Calculated properties

Q: What does an optimally tuned hybrid with spin-orbit coupling give for Ba₂Ti₃Nb₄O₁₈ (P2₁/c)?
A: The calculated bandgap is 4.7 eV.

Q: What does HSE06 give for Cu8Os(BC2N2)(BC4N4)7(CN)N (P1)?
A: The calculated bandgap is 1.6 eV.